Computed values

Formula & Case & Method & Remark & net Bader charge of the iridium atom in the ground state [e] & Q$_{Bader}$ of Ir (final state, incl. core-hole charge) [e] & Initial-state Ir 4f7/2 CLS range over like atoms (max − min) [eV] \\
\hline
bare Ir(111) & surface Ir atom (bonded to H and 9 Ir, and to B of the adsorbate; 0.1 Å above the adsorbate-free surface's top heavy atom; one of 2 alike) beside reacted B2H6 (split into B2H3 (on Ir) and 3 × H (on Ir)), coverage 0.98 per nm² & r2SCAN on r2SCAN+rVV10 geometries & other products may be lower & -0.17 & -0.33 & 0.22 \\